DFT results

GeO₂/Ge(001) stack, Ge atom (bonded to 1 O at 1.80 Å and 2 Ge at 2.59 to 2.62 Å; 0.0 Å from the defect's centre; 0.3 Å into the Ge from the interface) at a Ge dangling bond (backed by two Ge and one O) (charge -1; 0.3 Å into the Ge from the interface) in a stack by r2SCAN ΔSCF on HSE06 geometries (remark: atoms' shifts narrowly missed their lab check; one small model of the interface) → germanium 2p core-electron binding energy relative to its average inside the Ge with the defect absent -0.65 eV
4H-SiC [P63mc], Ge on Si's site next to interstitial F, 4H polytype, charge -1, on the Si site with 4 C at 1.88 to 1.89 Å, atom: Ge with 4 C at 1.96 to 1.98 Å, part of the defect by PBEsol ΔSCF on r2SCAN geometries (remark: such values missed their lab check) → Ge 2p binding energy minus that of germanium substituting for silicon in charge state 0 -0.42 eV
coherently strained Si₀.₅Ge₀.₅ on (001) silicon, Ge atom (bonded to 1 Si at 2.40 Å and 2 Ge at 2.45 to 2.60 Å; 2.1 Å from the defect's centre; 4.9 Å into the Si0.5Ge0.5 from the interface) at a Ge vacancy (charge 0; 3.5 Å into the Si0.5Ge0.5 from the interface) in a stack by HSE06 ΔSCF (remark: atoms' shifts narrowly missed their lab check; one small model of the interface) → XPS binding-energy shift of Ge 2p from the same atom's defect-free value -0.08 eV
Al₂O₃/Ge(001) stack, Ge atom (bonded to 1 N at 1.92 Å and 3 Ge at 2.46 to 2.60 Å; bonded to the added N; 1.9 Å into the Ge from the interface) at a Ge dangling bond (backed by three Ge) with N in place of the Ge (charge 0; 1.2 Å into the Ge from the interface) in a stack by HSE06 ΔSCF (remark: atoms' shifts narrowly missed their lab check; one small model of the interface) → XPS binding-energy shift of Ge 2p from the same atom's defect-free value 0.56 eV
monoclinic ZrO2 [P21/c], Al on Zr's site next to Ge on Zr's site, charge -3, atom: Ge with 3 O at 1.97 to 2.02 Å, part of the defect by r2SCAN ΔSCF (remark: such values missed their lab check) → Ge 2p binding energy minus that of germanium substituting for zirconium in charge state 0 -2.16 eV, initial-state component of the Ge 2p XPS chemical shift, referenced to germanium substituting for zirconium in the 0 charge state -2.21 eV, core-hole screening contribution to the Ge 2p binding-energy shift with respect to substitutional Ge_Zr with charge 0 0.05 eV
wurtzite AlN [P6₃mc], Ge_Al-S_N complex, charge 0, atom: Ge with 3 N at 2.00 Å, 2 Al at 2.47 to 2.48 Å and 1 S at 2.49 Å, part of the defect by HSE06 ΔSCF on r2SCAN geometries (remark: such values missed their lab check) → Ge 2p binding energy minus that of germanium substituting for aluminum in charge state +1 -2.15 eV